First-principles data

the gas-phase ion-pair formation e⁻ + Pd(OH)2 → Pd(OH)⁺ + OH⁻ + e⁻ was studied in PBE0-D3(BJ)//ωB97X-D3(BJ) (remark: not checked against measurements), where its minimum energy thermochemically required for the reaction at 0 K equals 9.79 eV.
the gas-phase dissociative ionization e⁻ + ZnCpEt → ZnEt⁺ + Cp + 2 e⁻ was studied in ωB97M-V//ωB97X-D3(BJ) (remark: not checked against measurements), where its minimum energy thermochemically required for the reaction at 0 K equals 10.04 eV.
Within ωB97M-V//ωB97X-D3(BJ), gas-phase F⁺ formation via e⁻ + C₂F₅CH=CH₂ → F⁺ + CF₃CFCHCH₂ + 2e⁻ (parent molecule: 3,3,4,4,4-pentafluoro-1-butene) is found to have a minimum energy thermochemically required for the reaction at 0 K of 21.86 eV.
Within r2SCAN-D4//ωB97X-D3(BJ), the gas-phase dissociative ionization e⁻ + Sn(NMe2)4 → Sn(NMe2)3⁺ + NMe2 + 2 e⁻ (remark: not checked against measurements) is found to have a minimum energy thermochemically required for the reaction at 0 K of 8.39 eV.
the gas-phase ion-pair formation e⁻ + HfCp(OMe)3 → Hf(OMe)3⁺ + Cp⁻ + e⁻ was studied in r2SCAN-D4//ωB97X-D3(BJ) (remark: not checked against measurements), where its minimum energy thermochemically required for the reaction at 0 K equals 8.27 eV.
Within B2GP-PLYP-D3(BJ)//ωB97X-D3(BJ), the reaction CH₂F₂(g) + e⁻ → CH₂F⁺(g) + F⁻(g) + e⁻ (remark: not checked against measurements) is found to have a minimum energy thermochemically required for the reaction at 0 K of 10.66 eV.
F atom elimination from GeF₂(OH) upon gas-phase electron capture to leave the GeF(OH)⁻ anion was studied in B2GP-PLYP-D3(BJ)//ωB97X-D3(BJ) (remark: not checked against measurements), where its minimum energy thermochemically required for the reaction at 0 K equals 2.58 eV.
Within CCSD(T)//ωB97X-D3(BJ), the gas-phase dissociative electron attachment e⁻ + OsMe → Os + CH3⁻ (remark: not checked against measurements) is found to have a minimum energy thermochemically required for the reaction at 0 K of 2.31 eV.
Within ωB97M-V//ωB97X-D3(BJ), the PH(CF₃)⁺ (rearranged) + H + 2e⁻ channel in the electron ionization of gas-phase PH₂(CF₃) (remark: not checked against measurements) is found to have a minimum energy thermochemically required for the reaction at 0 K of 11.76 eV.
Within ωB97M-V//ωB97X-D3(BJ), the gas-phase dissociative ionization e⁻ + BH3(PMe3) → BH3⁺ + PMe3 + 2 e⁻ (remark: not checked against measurements) is found to have a minimum energy thermochemically required for the reaction at 0 K of 13.50 eV.
Within r2SCAN-D4//ωB97X-D3(BJ), the gas-phase dissociative ionization e⁻ + Hf(MeCp)(NMe2)3 → Hf(NMe2)3 + MeCp⁺ + 2 e⁻ (remark: not checked against measurements; a ground state's spin is unsure) is found to have a minimum energy thermochemically required for the reaction at 0 K of 11.88 eV.
Within B2GP-PLYP-D3(BJ)//ωB97X-D3(BJ), the gas-phase dissociative ionization e⁻ + AsCl2(NHtBu) → AsCl(NHtBu)⁺ + Cl + 2 e⁻ (remark: not checked against measurements) is found to have a minimum energy thermochemically required for the reaction at 0 K of 9.96 eV.
Within PBE0-D3(BJ)//ωB97X-D3(BJ), the electron-induced loss of a singly charged chlorine cation from gas-phase HfCl₄(C₂H₄) leaving neutral HfCl₃(C₂H₄) and 2 free electrons (remark: not checked against measurements) is found to have a minimum energy thermochemically required for the reaction at 0 K of 16.97 eV.
Within r2SCAN-D4//ωB97X-D3(BJ), the reaction SnF₃Cl(g) + e⁻ → SnF₂Cl(g) + F⁻(g) (remark: not checked against measurements) is found to have a minimum energy thermochemically required for the reaction at 0 K of 1.21 eV.
Within r2SCAN-D4//ωB97X-D3(BJ), the electron-induced loss of a singly charged chlorine cation from gas-phase PFCl leaving neutral PF and 2 free electrons (remark: not checked against measurements) is found to have a minimum energy thermochemically required for the reaction at 0 K of 16.61 eV.
the gas-phase dissociative electron attachment e⁻ + Mg(OH)(OiPr) → Mg(OiPr)⁻ + OH was studied in CCSD(T)//ωB97X-D3(BJ) (remark: not checked against measurements), where its minimum energy thermochemically required for the reaction at 0 K equals 3.44 eV.